Calculations on β-Co₂As₂O₇ (C2/m) (P = 10 GPa) with HISS yield a maximum local spin moment of 2.714 Bohr magnetons.

Calculations on Na₂MnSnBr₆ (R3) with PBEsol+SOC yield a maximum local spin moment of 4.398 Bohr magnetons and a maximum absolute local orbital moment of 0.013 Bohr magnetons.